Within PET-OMAD-S (machine-learned potential), half-Heusler TiIrSb is found to have a shear modulus (Hill average) of 45.05 GPa, a Young's modulus (Hill average) of 124.6 GPa, an elastic constant C11 of 228.4 GPa, an elastic constant C12 of 152.6 GPa, an elastic constant C44 of 50.55 GPa and a Poisson's ratio (Hill average) of 0.383.